DFT results

Task: estimate the HSE result for Sr3SbBO3 (space group P6_3/mmc).
Answer: theoretical Eg (direct) 3.04 eV

Q: What does HSE give for MgCdZn2Te4 (magnesium cadmium zinc telluride) (space group I-42m)?
A: The theoretical Eg (direct) is 2.15 eV, the theoretical band gap including spin-orbit coupling is 1.85 eV, the theoretical density is 5.09 g/cm3 and the energy above the convex hull of competing phases is 14 meV atom⁻¹.

Task: estimate the HSE result for Li3GaSiO5 (space group Pna2_1).
Answer: theoretical Eg (direct) 5.89 eV

Task: estimate the HSE result for Na2CuP (space group Cmcm).
Answer: theoretical Eg (direct) 1.49 eV